Computed values

compound & functional & remark & result \\
\hline
surface reaction Ti(CH$_3$CH(CH$_2$)CH$_3$)(CH$_3$)Cl$_2$(ads) → Ti(CH$_3$)Cl$_2$(ads) + CH$_3$CH(CH$_2$)CH$_3$(ads) on Al-terminated Al$_3$Ti(110) & harmonic transition-state theory on rev-vdW-DF2 & this method missed its lab check on barriers & log10 k$_{fwd}$ (s⁻¹) at 200 °C 8.6; log10 k$_{fwd}$ (s⁻¹) at 300 °C 9.5; log10 k$_{fwd}$ (s⁻¹) at 400 °C 10.2; log10 of the reverse reaction rate per site in s⁻¹ at unit coverages and 300 °C 10.3 \\
the reaction Rh(CH3)(CO)2* + H* → Rh(CO)2* + CH4* on Rh(111) & harmonic transition-state theory on rev-vdW-DF2 & this method missed its lab check on barriers & common logarithm of the rate constant of the forward reaction in s⁻¹ per site, at 200 °C and unit coverages 3.8; common logarithm of the rate constant of the forward reaction in s⁻¹ per site, at 300 °C and unit coverages 5.7; common logarithm of the rate constant of the forward reaction in s⁻¹ per site, at 400 °C and unit coverages 7.0; log10 of the reverse reaction rate per site in s⁻¹ at unit coverages and 300 °C 3.3 \\
the reaction H2* + Cl* → HCl* + H* on Ru/Si-terminated CsCl-type RuSi(110) & harmonic transition-state theory on r2SCAN+rVV10//rev-vdW-DF2 & the same calculation in rev-vdW-DF2 missed its lab check on barriers & common logarithm of the rate constant of the forward reaction in s⁻¹ per site, at 200 °C and unit coverages 4.4; common logarithm of the rate constant of the forward reaction in s⁻¹ per site, at 300 °C and unit coverages 5.8; common logarithm of the rate constant of the forward reaction in s⁻¹ per site, at 400 °C and unit coverages 6.8; log10 of the reverse reaction rate per site in s⁻¹ at unit coverages and 300 °C 10.7 \\
SiCl$_2$I$_2$(a) → SiClI$_2$(a) + Cl(a) step on the C49-TiSi$_2$(021) slab terminated by Si (bulk cell with a < c < b) & harmonic transition-state theory on rev-vdW-DF2 & this method missed its lab check on barriers; a lower path, on which other bonds change too, may exist & log10 k$_{fwd}$ (s⁻¹) at 200 °C 6.9; log10 k$_{fwd}$ (s⁻¹) at 300 °C 7.8; log10 k$_{fwd}$ (s⁻¹) at 400 °C 8.5; log10 of the reaction probability per gas-surface collision at 300 °C -4.0 \\
dissociation step *CHNH$_2$ → *NH$_2$ + *CH on the (111) facet of NiSi terminated by both Ni and Si & harmonic transition-state theory on RPBE//rev-vdW-DF2 & - & log10 k$_{fwd}$ (s⁻¹) at 200 °C 7.1; log10 k$_{fwd}$ (s⁻¹) at 300 °C 8.3; log10 k$_{fwd}$ (s⁻¹) at 400 °C 9.1; log10 of the reverse reaction rate per site in s⁻¹ at unit coverages and 300 °C 0.4 \\
the reaction Mo((CH3)3CN)2(NH2)* → Mo((CH3)3CNH)((CH3)3CN)(NH)* on Mo/N-terminated β-Mo2N(001) & harmonic transition-state theory on RPBE//rev-vdW-DF2 & the program warned about an electronic state & log10 k$_{fwd}$ (s⁻¹) at 200 °C 1.7; log10 k$_{fwd}$ (s⁻¹) at 300 °C 3.8; log10 k$_{fwd}$ (s⁻¹) at 400 °C 5.3; base-10 logarithm of the reverse reaction rate constant in s⁻¹ at 300 °C 3.6 \\
dissociation step *Al(C$_2$H$_5$)$_2$F → *Al(C$_2$H$_5$)F + *C$_2$H$_5$ on the (110) facet of RhAl terminated by both Al and Rh & harmonic transition-state theory on optB88-vdW//rev-vdW-DF2 & the same calculation in rev-vdW-DF2 missed its lab check on barriers & log10 k$_{fwd}$ (s⁻¹) at 200 °C 11.5; log10 k$_{fwd}$ (s⁻¹) at 300 °C 11.8; log10 k$_{fwd}$ (s⁻¹) at 400 °C 12.0; log10 of the reverse reaction rate per site in s⁻¹ at unit coverages and 300 °C 9.4; log10 of the reaction probability per gas-surface collision at 300 °C 0.0 \\
dissociation step *CHNH$_2$ → *NH$_2$ + *CH on the (110) facet of CoSi$_2$ terminated by both Co and Si & harmonic transition-state theory on optB88-vdW//rev-vdW-DF2 & the same calculation in rev-vdW-DF2 missed its lab check on barriers & log10 k$_{fwd}$ (s⁻¹) at 200 °C 2.2; log10 k$_{fwd}$ (s⁻¹) at 300 °C 4.2; log10 k$_{fwd}$ (s⁻¹) at 400 °C 5.5; log10 of the reverse reaction rate per site in s⁻¹ at unit coverages and 300 °C -3.2 \\